Calculated properties

Within HSE06 on r²SCAN geometries, an O atom (bonded to 1 Ga and 2 Zn; 3.08 Å from the defect) at an O vacancy holding one H (charge -1; as H on metal; the missing O was bonded to 3 In; nearest metals In at 1.9 Å, In at 1.9 Å, In at 2.0 Å, Zn at 2.9 Å and Ga at 3.5 Å) in a-InGaZnO4 (cooling rate 3 K/ps) (remark: such values missed their lab check; a learned potential made the glass; metals trap two of the electrons, and in HSE06 such forms are almost never as stable as charge +1; includes a lasting rearrangement of the glass) is found to have a quadrupole coupling C_Q of ¹⁷O of 5.23 MHz.